Q: What does transition-state theory on r²SCAN+rVV10 give for an isolated Co adatom on Mo(110) with 25% Si in the top layer (remark: not checked against measurements; functionals disagree on its spin; the added element's arrangement is assumed; the prefactor is assumed, and may be tenfold off)?
A: The per-path rate constant for adatom exchange with a surface atom at 25 °C is 0.90 s⁻¹, the per-path rate constant for adatom exchange with a surface atom at 100 °C is 330 s⁻¹, the per-path rate constant for adatom exchange with a surface atom at 250 °C is 270000 s⁻¹ and the per-path rate constant for adatom exchange with a surface atom at 400 °C is 1.1e+07 s⁻¹.

Q: What does transition-state theory on PBEsol with r²SCAN+rVV10's prefactor give for an isolated Mo adatom on Cu(100) with 25% Al in the top layer (remark: not checked against measurements; the added element's arrangement is assumed; the prefactor is assumed, and may be tenfold off)?
A: The per-path rate constant for adatom exchange with a surface atom at 25 °C is 1.3e+06 s⁻¹, the per-path rate constant for adatom exchange with a surface atom at 100 °C is 2.5e+07 s⁻¹, the per-path rate constant for adatom exchange with a surface atom at 250 °C is 7e+08 s⁻¹ and the per-path rate constant for adatom exchange with a surface atom at 400 °C is 4.5e+09 s⁻¹.